| Compound | Case | Theory | Shortest bond from adsorbate F to surface Ir [Å] | Largest adsorption-induced change in C-F bond length [Å] | Largest adsorption-induced change in C-H bond length [Å] |
|---|---|---|---|---|---|
| CH3F adsorbed on bare Ir(111) | coverage 0.98 per nm², intact | r2SCAN+rVV10 | 2.58 | 0.021 | -0.002 |